DFT results

Task: estimate the PBEsol result for the (010) surface of Fe3Ni4 in Immm (8.8 Å film).
Answer: density of states within about 0.2 eV of the Fermi level 1.036 states/eV per atom, spin polarisation near the Fermi level -59.76 % and largest spin moment on one atom 2.860 μB

Q: What does r2SCAN+SOC give for Ag₂Ca₃Zn in P4/mmm, No. 123?
A: The density of states within about 0.2 eV of the Fermi level is 0.718 states/eV per atom.

Task: estimate the r2SCAN+D3(BJ)-ATM result for a two-dimensional crystal of Hf₂S₅Te₃Zr₂ in Pm, No. 6 (2 layers thick).
Answer: density of states within about 0.2 eV of the Fermi level 0.104 states/eV per atom

Q: What does r2SCAN give for the (10-10) surface plane of Au₆BaSr₂ in P6/mmm, No. 191 (7.1 Å thick film) (remark: doubtful)?
A: The density of states within about 0.2 eV of the Fermi level is 0.261 states/eV per atom.

Q: What does r2SCAN give for the (0001) surface plane of Ga₈MgPd₆ in R-3, No. 148 (10.3 Å thick film) (remark: doubtful)?
A: The density of states within about 0.2 eV of the Fermi level is 0.293 states/eV per atom.

Q: What does LDA give for the (100) surface plane of Ni₂Pd₅ in I4/mmm, No. 139 (4.0 Å thick film)?
A: The density of states within about 0.2 eV of the Fermi level is 2.012 states/eV per atom, the spin polarisation near the Fermi level is -43.50 % and the largest spin moment on one atom is 0.932 μB.

Task: estimate the LDA result for the (11-20) surface plane of CrMo₂N₄Ru in P3m1, No. 156 (4.2 Å thick film).
Answer: density of states within about 0.2 eV of the Fermi level 0.631 states/eV per atom

Task: estimate the PBEsol result for Au₄Cu in I4/m, No. 87.
Answer: density of states within about 0.2 eV of the Fermi level 0.289 states/eV per atom